| formula | case | method | remark | isotropic hyperfine constant A_iso of ¹¹⁵In [MHz] | ¹¹⁵In A-tensor principal value (smallest by absolute value) [MHz] | principal value of A(¹¹⁵In) with the second-largest magnitude [MHz] | A_max(¹¹⁵In) (hyperfine principal value of largest magnitude) [MHz] |
|---|---|---|---|---|---|---|---|
| amorphous InGaZnO4 | In atom (neighbours O at 2.04, 2.09, 2.12 and 2.23 Å; nearest metal Ga at 2.95 Å; 2.37 Å from the defect) at an O vacancy (charge +1; the missing O was bonded to 1 In, 1 Ga and 1 Zn; nearest metals Ga at 1.7 Å, Zn at 2.1 Å, In at 2.4 Å, Zn at 3.0 Å and Ga at 3.5 Å) | r2SCAN | not checked against measurements; a learned potential made the glass; this method's Ga and In couplings were 30 to 70% too small in two measured radicals; the isotropic part lacks core polarization; this form is never the stable one in HSE06 | 185 | 169 | 173 | 211 |